* (111) surface of palladium carrying 1.0 Cl per nm² on the terrace, etch step *Pd + *Cl → PdCl(g) (the Pd is an adatom, and takes Cl from the terrace), 1.05 nm² cell: RPBE//r2SCAN+rVV10 (remark: not checked against measurements; its electronic state is in doubt; the open-shell product is less sure; the saddle may be that of another motion) E_a,overall (largest rise from any state to a later one, incl. desorption) 1.84 eV
* β-Si3N4(0001) (F: 6.0 nm⁻², NH: 6.0 nm⁻²), etch step (*N)2SiF2 + CHF3(g) → (*N)SiF3 + *N(CHF2) (CHF3 breaking the Si-N back bond; once the site has reacted with 1 HF; the site also has a dative bond to *NH2), 1.50 nm² cell: r2SCAN+rVV10 outward dipole moment of the cell at the TS relative to the unreacted surface 0.55 e Å, Δμ_z per cell (surface with adsorbed products − initial surface, z pointing out of the surface) 0.00 e Å
* adsorbed Ir(CH2CH)(C2H4) on Ir(100): rev-vdW-DF2 net atoms-in-molecules (AIM) charge of the adsorbate -0.05 e, adsorption-induced work function shift Δφ for a surface area of 1.19 nm² per adsorbate -0.84 eV, highest harmonic vibrational frequency of the adsorbate 3103 cm⁻¹
* MgO (magnesium oxide), fluorine–gallium complex (FO–GaMg), charge 0, atom: Ga with 5 O at 2.10 to 2.29 Å and 1 F at 2.55 Å, part of the defect: r2SCAN net Bader charge on Ga in the ground state 0.73 e